Calculated properties

RaLiCl3 (P4/mbm)
functional: r2SCAN, of the electrons alone, at long wavelengths
refractive index: 1.769
birefringence: 0.012